Calculated properties

Q: What does GGA-PBE give for TiTaNb3Ru5 (Pm)?
A: The heat of formation is -0.38 eV/atom.

Task: estimate the PET-OMat-S (machine-learned potential) result for InAlS3 (P63/mmc, no. 194).
Answer: heat of formation -0.73 eV/atom

Task: estimate the GGA-PBE result for Fe2Zn4GeSi (P-3m1, no. 164).
Answer: heat of formation 0.16 eV/atom

Q: What does GGA-PBEsol give for MgGeSb2 (Pna21)?
A: The heat of formation is -0.03 eV/atom.

Q: What does DFT-LDA give for InSbSe2Te (R3m, no. 160)?
A: The heat of formation is -0.28 eV/atom.

Task: estimate the GGA-PBE result for Sr2HfPbO6 (C2/m).
Answer: heat of formation -2.56 eV/atom

Task: estimate the r²SCAN result for InGa3AlP5 (R3m, no. 160).
Answer: heat of formation -0.51 eV/atom

Task: estimate the r²SCAN result for TaWCN (P3m1, no. 156).
Answer: heat of formation -0.45 eV/atom

Q: What does GGA-PBEsol give for SrZnHf2O6 (P4/mmm, no. 123)?
A: The heat of formation is -2.77 eV/atom.

Task: estimate the WC result for LuInGa2O6 (Cm) (remark: doubtful: it includes the strain energy of another functional's geometry).
Answer: heat of formation -2.19 eV/atom

Task: estimate the PET-OMat-S (machine-learned potential) result for V4HCl (P-1, no. 2).
Answer: heat of formation 0.03 eV/atom

Task: estimate the GGA-PBEsol result for K2ZnO2 (Immm).
Answer: heat of formation -1.20 eV/atom

Task: estimate the DFT-LDA result for AgGaSeTe (P-6m2, no. 187) (remark: doubtful: it includes the strain energy of another functional's geometry).
Answer: heat of formation 0.04 eV/atom

Q: What does GGA-PBE give for OsFe2Rh11C6 (Cm)?
A: The heat of formation is 0.31 eV/atom.

Task: estimate the GGA-PBE result for YAl3B2N6 (P3m1, no. 156) (remark: doubtful: it relaxed to a cell whose proportions differ from the given one's by over 8%).
Answer: heat of formation -0.37 eV/atom

Q: What does BLYP give for HfNbSi4 (Amm2, no. 38) (remark: doubtful: it includes the strain energy of another functional's geometry)?
A: The heat of formation is -0.16 eV/atom.